Calculated properties

| crystal | system | method | remark | initial-state chemical shift of the In 1s binding energy from its mean in the defect-free film [eV] | ΔEB(In 1s, initial state) with respect to the same site in the defect-free cell [eV] |
|---|---|---|---|---|---|
| amorphous InGaZnO4 (cooled at 3 K/ps) | In atom (bonded to 5 O; to 6 O without the defect; 2.48 Å from the defect) at an O vacancy (charge 0; the missing O was bonded to 2 In, 1 Ga and 1 Zn; nearest metals Ga at 1.5 Å, Zn at 1.8 Å, In at 2.0 Å, In at 2.5 Å and Zn at 3.3 Å) | DFT-r2SCAN | not checked against measurements; a learned potential made the glass; with the core hole its sign may differ | 0.04 | -0.12 |
| amorphous phase of In-Ga-Zn-O with 2:1:1 cation stoichiometry | In atom (bonded to 5 O; 3.36 Å from the defect) at interstitial H (charge +1; as a hydroxyl; nearest metals Ga at 2.3 Å, Zn at 2.5 Å, In at 2.7 Å, Ga at 2.7 Å and Zn at 2.8 Å) | DFT-r2SCAN | not checked against measurements; a learned potential made the glass; without the cell's charged background, about 0.2 eV higher per unit of positive charge; with the core hole its sign may differ | -0.08 | 0.03 |
| amorphous InGaO_x (In/Ga = 1/1) | In atom (with a share of the trapped electrons; neighbours O at 2.14, 2.20, 2.31, 2.52 and 2.54 Å; nearest metal In at 3.04 Å; 2.67 Å from the defect) at interstitial H (charge -1; as a hydroxyl; nearest metals In at 2.4 Å, Ga at 2.5 Å, In at 2.5 Å, In at 2.7 Å and Ga at 3.0 Å) | DFT-r2SCAN | not checked against measurements; a learned potential made the glass; metals trap two of the electrons, and in HSE06 such forms are almost never as stable as charge +1; includes a lasting rearrangement of the glass; without the cell's charged background, about 0.2 eV higher per unit of positive charge; with the core hole its sign may differ | 0.25 | 0.16 |